First-principles data

| crystal | symmetry | functional | remark | result |
|---|---|---|---|---|
| hexagonal AgRhO2 | #194 | r2SCAN | without LO-TO splitting | highest zone-center phonon 622 cm⁻¹ |
| orthorhombic Cs2SeF2Br3Cl | #42 | r2SCAN+D3(BJ)-ATM | - | mean electronic relative permittivity 3.300; long-wavelength refractive index (mean over directions) 1.817 |